Computed values

chalcostibite CuSbS2 (Pnma) by r2SCANh (remark: the highest polar mode's) -> zone-center TO phonon frequency 350 cm^-1
delafossite CuCrO2 by r2SCAN+D4 (remark: the highest polar mode's) -> zone-center TO phonon frequency 698 cm^-1
alpha-KLuW2O8 by r2SCAN+D4 (remark: the highest polar mode's) -> zone-center TO phonon frequency 930 cm^-1
2H-WSe2 by r2SCAN meta-GGA (remark: the highest polar mode's) -> zone-center TO phonon frequency 307 cm^-1
cubic Nd2Zr2O7 (neodymium zirconium oxide) (Fd-3m) by BLYP (remark: the highest polar mode's) -> zone-center TO phonon frequency 468 cm^-1
zinc blende AlSb by PET-OMAD, harmonic, on a structure that the potential relaxed and DFT didn't -> zone-center TO phonon frequency 309 cm^-1 [experiment: zone-centre TO phonon 318.9 cm⁻¹ (298 K, Raman scattering)]
YAG (Y3Al5O12) (Ia-3d) by HSE06 hybrid DFT (remark: the highest polar mode's) -> zone-center TO phonon frequency 792 cm^-1
Rb2ZrF6 (P-3m1) by PBE+D3 (remark: the highest polar mode's) -> zone-center TO phonon frequency 481 cm^-1
rock-salt RbCl (Fm-3m) by vdW-DF3-opt2 -> zone-center TO phonon frequency 125 cm^-1 [experiment: zone-centre TO phonon 118 cm⁻¹ (single crystal, far-infrared absorption)]
orthorhombic Li2GeO3 (Cmc21) by revPBE (remark: the highest polar mode's) -> zone-center TO phonon frequency 753 cm^-1
rock salt SrO (Fm-3m) by DFT (PBE) -> zone-center TO phonon frequency 189 cm^-1 [experiment: zone-centre TO phonon 229 cm⁻¹]
cubic GaP by HSE06+D3 -> zone-center TO phonon frequency 378 cm^-1 [experiment: zone-centre TO phonon 366 cm⁻¹ (table mostly at 300 K)]
diamond (C) by revPBE+D3 -> zone-center TO phonon frequency 1314 cm^-1, wavenumber of the LO mode at the zone centre 1314 cm^-1 [experiment: zone-centre TO phonon 1335 cm⁻¹ (diamond, infrared absorption), zone-centre LO phonon 1332 cm⁻¹ (diamond)]
rock-salt RbBr (Fm-3m) by HSEsol -> zone-center TO phonon frequency 87.0 cm^-1 [experiment: zone-centre TO phonon 89.7 cm⁻¹]
tellurobismuthite (Bi2Te3) by r2SCAN meta-GGA (remark: the highest polar mode's) -> zone-center TO phonon frequency 135 cm^-1
orthorhombic TbMnO3 (terbium manganese oxide) (Pnma) by PBE+D3 (remark: the highest polar mode's) -> zone-center TO phonon frequency 570 cm^-1